Simulation summary

NiAg₆ [I4/mmm] by EAM (force field) → bulk modulus 108 GPa